Calculated properties

crystal & symmetry & system & functional & result \\
\hline
alpha-quartz SiO2 & P3221 & C on Si's site next to F on O's site, charge +1, C1 symmetry & DFT-r2SCAN & mean separation of the defect's carbon atom from 3 neighbouring oxygen atoms 1.280 angstrom; fluorine–silicon bond distance in the defect center 1.590 angstrom; total magnetic moment (spin contribution) 0 μ_B \\
corundum (Al2O3) & - & C_{Al} center, charge +3, C1 but nearly C3 symmetry & PBEsol at r2SCAN's lattice & mean separation of the defect's carbon atom from 3 neighbouring oxygen atoms 1.301 angstrom \\